r²SCAN predicts that rhombohedral Mg₄Pt₂Cu intermetallic (R-3m) has a Fermi-level density of states of 0.35 per eV per atom.

r²SCAN predicts that cubic Co₂MnSn intermetallic (Fm-3m) has a Fermi-level density of states of 0.38 per eV per atom.

r²SCAN gives orthorhombic scandium cobalt germanide (Sc₄CoGe₈) (Pmm2) a Fermi-level density of states of 0.41 per eV per atom.

r²SCAN gives orthorhombic CaAg₂Zn intermetallic (Pnma) a Fermi-level density of states of 0.43 per eV per atom.

r²SCAN gives MgPtGa5 (P4/mmm) a Fermi-level density of states of 0.32 per eV per atom.

r²SCAN gives PtCu2Zn4 (I4/mmm) a Fermi-level density of states of 0.25 per eV per atom.

r²SCAN predicts that orthorhombic Mg₂Pt₅Au intermetallic (Pbam) has a Fermi-level density of states of 0.79 per eV per atom.

r²SCAN predicts that La2CoAgIn (P4/mmm) has a Fermi-level density of states of 0.82 per eV per atom.

r²SCAN gives monoclinic barium nickel arsenide (BaNi₂As₂) (C2/c) a Fermi-level density of states of 0.69 per eV per atom.

r²SCAN gives La4Al (I4/m) a Fermi-level density of states of 1.09 per eV per atom.

r²SCAN predicts that orthorhombic Sc₂CoNiAl₄ intermetallic (Amm2) has a Fermi-level density of states of 0.59 per eV per atom.

r2SCAN+rVV10 gives orthorhombic La₂GeP (Cmcm) a Fermi-level density of states of 0.39 per eV per atom.